Computed values

* CaAuGa6 (#123), Li-for-Au substitution (Li(Au)), 1 in 4: PBEsol density of states within about 0.4 eV of the Fermi level 0.285 states/eV per atom
* Ca3MgIn12 (#123), neutral Ca vacancy (V(Ca)) (site 1 of 2), 32-atom cell: r2SCAN+SOC density of states within about 0.4 eV of the Fermi level 0.471 states/eV per atom
* Al2PAs (C2/m), Ge substituting for P, 1 in 12: HSE06 density of states within about 0.4 eV of the Fermi level 0.172 states/eV per atom
* BaRhB (P4/nmm), Ag substituting for Rh, 1 in 8: AM05 density of states within about 0.4 eV of the Fermi level 0.644 states/eV per atom